Crystal & Symmetry & Functional & Remark & Result \\
\hline
Pm-3n V$_{3}$Si(100) grown on Fddd TiSi$_{2}$(111) & - & r2SCAN+rVV10 & - & work of separation (WoS) 3.97 J m⁻²; minimum interfacial distance 2.33 Å; contact potential difference -0.777 eV \\
Fm-3m Rh(100) grown on Cmcm Ta$_{3}$N$_{5}$(110) & - & r2SCAN+rVV10 & - & minimum interfacial distance 1.94 Å; interfacial dipole energy 0.456 eV \\
CoAl(110) in contact with LaScO$_{3}$(100) & - & r2SCAN+rVV10 with HSE06 band edges & - & electron injection barrier 2.53 eV \\
Fm-3m CrN(100)/Pn-3m SiC$_{2}$N$_{4}$(100) heterointerface & - & r2SCAN+rVV10 with HSE06 band edges & - & valence-band offset (CrN minus SiC$_{2}$N$_{4}$) 1.48 eV; conduction-band offset (CrN minus SiC$_{2}$N$_{4}$) -2.46 eV \\
Cc Cu$_{2}$SiS$_{3}$(010) grown on F-43m GaSb(110) & - & r2SCAN+rVV10 & - & work of separation (WoS) 0.552 J m⁻²; minimum interfacial distance 2.41 Å; interfacial dipole energy 0.728 eV \\
Ba$_{2}$CaP$_{2}$ & Cmcm & the Wannier-Mott model (on r2SCAN's masses and permittivity) & by the Wannier-Mott model & theoretical exciton binding energy included in the optical gap 0.06 eV \\
Fm-3m CaF$_{2}$(111)/P-3m1 La$_{2}$O$_{3}$(01-11) heterointerface, coincidence cell 2 & - & r2SCAN+rVV10 with HSE06 band edges & - & valence-band offset (CaF$_{2}$ minus La$_{2}$O$_{3}$) -3.50 eV; conduction-band offset (CaF$_{2}$ minus La$_{2}$O$_{3}$) 0.716 eV \\
P-6m2 TaN(10-10) grown on Fm-3m Cu(100), coincidence cell 2 & - & r2SCAN+rVV10 & - & work of separation (WoS) 1.98 J m⁻²; minimum interfacial distance 2.02 Å; contact potential difference 0.990 eV \\
P6/mmm NbB2(10-11) on Pmn21 WTe2(001) & - & r2SCAN+rVV10 & - & work of separation (WoS) 0.641 J m⁻²; minimum interfacial distance 2.65 Å; contact potential difference -0.225 eV \\
P4/nmm HfSiS(001) grown on Fm-3m Au(111) & - & r2SCAN+rVV10 & - & work of separation (WoS) 0.786 J m⁻²; minimum interfacial distance 2.58 Å; contact potential difference -0.485 eV \\
R-3m RbNdS2(0001) on Fm-3m BaF2(111) & - & r2SCAN+rVV10 with HSE06 band edges & 4f levels left out & valence-band offset (RbNdS$_{2}$ minus BaF$_{2}$) 5.44 eV; conduction-band offset (RbNdS$_{2}$ minus BaF$_{2}$) -0.322 eV \\
In2Se3-tet/PbI$_{2}$ bilayer & - & HSE06 with r2SCAN's spin-orbit shift & - & theoretical bandgap of PbI$_{2}$ 2.54 eV; theoretical bandgap of In$_{2}$Se$_{3}$-tet 1.50 eV \\
Cmcm Sr$_{3}$Sn$_{2}$O$_{7}$(100) grown on I-4 ZnIn$_{2}$Se$_{4}$(001), coincidence cell 3 & - & r2SCAN+rVV10 & - & work of separation (WoS) 0.942 J m⁻²; minimum interfacial distance 2.04 Å; interfacial dipole energy -1.97 eV \\
Pnma SrZnO$_{2}$(001) grown on F-43m BP(111)B & - & r2SCAN+rVV10 & - & work of separation (WoS) 1.97 J m⁻²; minimum interfacial distance 1.64 Å; interfacial dipole energy -2.44 eV \\
I4/mmm In(110) on Pbcn FeAl3Si2(001) & - & r2SCAN+rVV10 & - & work of separation (WoS) 1.79 J m⁻²; minimum interfacial distance 2.72 Å; contact potential difference -0.590 eV \\
Nb(110) in contact with BaF$_{2}$(110) & - & r2SCAN+rVV10 & this method failed a lab check: a work of adhesion's change between two substrates & interfacial cleavage energy 0.530 J m⁻²; W$_{adh}$ (upper limit 2 × metal surface energy) 0.535 J m⁻²; equilibrium contact angle 142 degrees \\